First-principles data

According to PBEsol+DMFT at 600 K, paramagnetic, Ni$_{3}$Se$_{2}$S [P6$_{3}$/mmc, no. 194] (double counting: following, kelvin: 600) has an E$_{g}$ (DMFT, paramagnetic) of 0.0 eV, a m*/m$_{DFT}$ from DMFT of 1.6, a Sommerfeld coefficient γ per formula unit from DMFT of 11.7 mJ/(mol K²), a largest screened local moment along one axis from paramagnetic DMFT of 0.2 μ_B and a largest instantaneous local magnetic moment along one axis from DMFT of 1.08 μ_B. According to DFT-r2SCAN, K2CuFeF6 [Fm-3m] has a magnetisation μ_0M computed with the r²SCAN functional of 0.00 T. According to r2SCAN+U with independent particles and HSE06's gap, where absorption reaches 1 per μm, Li$_{3}$Mn$_{2}$O$_{5}$ [P$\bar{1}$, no. 2] (gap: HSE06, wavelength: 589, thickness: 500) (remark: by direct transitions alone, 0.46 eV above the indirect gap) has an optical absorption edge taken at α = 1 μm⁻¹ of 2.54 eV. According to DFT-PBE, LaCoC [P42/mmc] has a magnetization M of 0.00 Bohr magnetons per atom. According to r2SCAN+D4, (C4H6O4)(Br2) [P-1] has a volume per atom of 13.3 A^3/atom. At the r2SCAN+U level, KFePdF$_{6}$ [F$\bar{4}$3m, no. 216] shows a maximum magnetic moment on an individual atom of 4.12 μ_B and a magnetization of 0.59 T. According to DFT-r2SCAN, Lu$_{2}$ZnGeO$_{6}$ [P2$_{1}$/c, no. 14] has a bulk modulus K of 194 GPa. At the DFT-r2SCAN level, TiBr$_{3}$ [Cmcm, no. 63] (bands: r2scan) shows a W (frontier d-orbital bandwidth) of 1.01 eV, a dominant hopping parameter t for the frontier d bands of 0.176 eV, a dimensionality of the network of ions linked by large transfer integrals of 2 and a variation in orbital energy among the frontier d orbitals of 0.11 eV. At the r2SCAN+rVV10 level, Rb2ZnBr4 [P21/m] shows a formation energy per atom of -1.63 eV per atom. At the DFT-r2SCAN level, EuPt2Al2 [P4/nmm] shows a density ρ of 10.34 g/cm3, a formation energy ΔE$_{cp}$ relative to the most competing phases of 19 meV/atom, an atomization energy per atom of 5.26 eV per atom and a total DOS at the Fermi energy of 0.66 per eV per atom. According to DFT-PBE, LaZn$_{3}$As$_{3}$ [P6$_{3}$/mmc, no. 194] has a magnetization M of 0.00 Bohr magnetons per atom. According to DFT-r2SCAN, U$_{2}$O$_{3}$ [P$\bar{3}$m1, no. 164] has a maximum magnetic moment on an individual atom of 2.05 μ_B, a magnetization of 0.00 T, an absolute DOS spin polarization at E$_{F}$ of 0.0 % and a FM stabilisation energy against the most favourable competing order of -101.1 meV per magnetic atom.